Simulation summary

TiRu2 in Cmcm
functional: r2SCAN meta-GGA
total magnetic moment per atom: 0.00 μ_B/atom

trigonal InMoN2 in P-31m, No. 162
functional: r2SCAN meta-GGA
total magnetic moment per atom: 0.00 μ_B/atom

orthorhombic Y3MnC4 in Immm, No. 71
functional: r2SCAN meta-GGA
total magnetic moment per atom: 0.00 μ_B/atom

chalcopyrite LiInTe2
functional: r2SCAN+rVV10
total magnetic moment per atom: 0.00 μ_B/atom